First-principles data

Formula & Space group & Theory & Result \\
\hline
WCoPb$_2$O$_6$ & C2/m, no. 12 & r2SCAN+U & maximum on-site magnetic moment 2.64 Bohr magnetons; net magnetization 0.00 T; min(E$_{non}$-FM) − E$_{FM}$ -7 meV per magnetic atom \\
tetragonal Tl$_2$Cd$_2$Te$_3$ & #92 & r2SCAN & volumetric mass density 6.94 g/cm³; energy relative to the most stable decomposition products 50 meV per atom; cohesive energy of the solid 2.30 eV atom⁻¹ \\
AgWF8 & P21 & r2SCAN+U & maximum on-site magnetic moment 0.46 Bohr magnetons; net magnetization 0.00 T; min(E$_{non}$-FM) − E$_{FM}$ -89 meV per magnetic atom \\
orthorhombic RbCoO$_2$ & #33 & r2SCAN+U & formation energy -1.4 eV atom⁻¹ \\
B2 ScMg & - & r2SCAN & volume per atom 23 Å^3/atom \\
triclinic C$_7$H$_8$S$_2$ & #1 & r2SCAN+D4 & formation energy 0.0 eV atom⁻¹ \\
GdOF & Pnma & PBE & volume per atom 13 Å^3/atom \\
rhombohedral Lu$_3$Zn$_2$P$_3$S$_2$ & #166 & r2SCAN+rVV10 & magnetic moment 0.0 μ_B/atom \\